{"compound": "Zr6AlGe", "space_group": "P42", "method": "r²SCAN", "remark": "the magnetic order is undecided", "total magnetic moment per atom [μ_B/atom]": 0.00}
{"compound": "TlIn3Al4Se8", "space_group": "P-1", "method": "r2SCAN+rVV10", "mean atomic volume [Å³ per atom]": 25.5}
{"compound": "Sr6Ge", "space_group": "P-31m", "method": "r²SCAN", "remark": "the magnetic order is undecided", "largest atom-resolved magnetic moment [μB]": 0.20, "volume magnetization μ0M [T]": 0.06, "absolute value of the spin polarization at EF [%]": 46}
{"compound": "Co2NiPd", "space_group": "P4/mmm", "method": "r²SCAN", "calculated band gap [eV]": 0.00}
{"compound": "BaSrAuN", "space_group": "Cmcm", "method": "r2SCAN+rVV10", "calculated smallest direct band-gap energy Eg,dir [eV]": 0.21}
{"compound": "Y2Mg2O5", "space_group": "P-3m1", "method": "r²SCAN", "ΔEf [eV per atom]": -3.40}
{"compound": "Co3Ga4", "space_group": "R-3m", "method": "r²SCAN", "total magnetic moment per atom [μ_B/atom]": 0.00}
{"compound": "Ru2WO7", "space_group": "P-1", "method": "r2SCAN+rVV10", "ΔEf [eV per atom]": -1.61}
{"compound": "ScIrH3", "space_group": "Cmcm", "method": "r²SCAN", "shear modulus G [GPa]": 73, "modulus of elasticity [GPa]": 183}
{"compound": "AlNbMoO7", "space_group": "P213", "method": "HSE06+D3", "mean atomic volume [Å³ per atom]": 16.7}
{"compound": "GaBAs2", "space_group": "I-42d", "method": "AFQMC on cohesion (against r2SCAN)", "AFQMC correction to the cohesive energy [eV per atom]": 0.03}
{"compound": "Mn5Ge3C", "space_group": "P63/mcm", "method": "r²SCAN", "ΔEf [eV per atom]": -0.08}
{"compound": "Zn4SnO5", "space_group": "Pca21", "method": "r2SCAN+rVV10", "ρ_calc [g cm⁻³]": 5.64, "decomposition energy (negative if stable) [meV/atom]": 62, "cohesive energy [eV per atom]": 4.01}
{"compound": "CoRhIn2", "space_group": "Fm-3m", "system": "double counting: fixed, bands: r2scan, kelvin: 600", "method": "r2SCAN+DMFT at 600 K with a fixed double counting", "minimum of the magnetic-ion character at the VBM and at the CBM (DMFT, 0 if gapless or if the gap is set by a wide band) [%]": 0.00}
{"compound": "Y3NiO6", "space_group": "P2/m", "method": "r2SCAN+U", "largest atom-resolved magnetic moment [μB]": 0.94, "volume magnetization μ0M [T]": 0.00, "energy change from FM to the most stable non-FM ordering [meV per magnetic atom]": -1}
{"compound": "Sm4EuNi3C", "space_group": "Pmmn", "method": "r²SCAN", "ΔEf [eV per atom]": -0.24}
{"compound": "antiperovskite Mn3GaC", "method": "PBEsol", "largest atom-resolved magnetic moment [μB]": 1.14, "volume magnetization μ0M [T]": 0.84, "absolute value of the spin polarization at EF [%]": 38, "energy change from FM to the most stable non-FM ordering [meV per magnetic atom]": 14, "measured": "ordered moment 1.8 μB (cubic perovskite type, for Mn, 4.2 K, antiferromagnetic state, neutron diffraction), saturation moment per atom 0.852 μB (cubic perovskite, ferromagnetic cubic phase)"}
{"compound": "ScSiBO5", "space_group": "P21/c", "method": "r²SCAN", "ΔEf [eV per atom]": -3.01}
{"compound": "CrTa17N9", "space_group": "Cm", "method": "r²SCAN", "mean atomic volume [Å³ per atom]": 13.2}
{"compound": "IrZn2Sb", "space_group": "P-3m1", "method": "r2SCAN+rVV10", "ΔEf [eV per atom]": -0.10}
{"compound": "Ni6FeO7", "space_group": "C2", "method": "r2SCAN+U", "ΔEf [eV per atom]": -1.25}
{"compound": "Y2NiSnSe6", "space_group": "C2", "method": "r2SCAN+rVV10", "mean atomic volume [Å³ per atom]": 25.7}
{"compound": "BaCI", "space_group": "P-3m1", "method": "SCAN", "ρ_calc [g cm⁻³]": 4.12}
{"compound": "Mg12Bi7Sb", "space_group": "R-3", "method": "HSE06", "calculated smallest direct band-gap energy Eg,dir [eV]": 0.79}